With DFT-PBEsol, we obtain for TiMoSi2 (Pmm2) a lowest optical phonon frequency at Γ (imaginary shown as negative) of 183.3 1/cm, a λ of 0.407 and an electronic MFP λe (T = 300 K) of 6.855 nm.

With DFT-PBEsol, we obtain for La2InGa3Al4 (Amm2) (-0.8% uniaxial strain along [001]) a lowest optical phonon frequency at Γ (imaginary shown as negative) of 69.85 1/cm.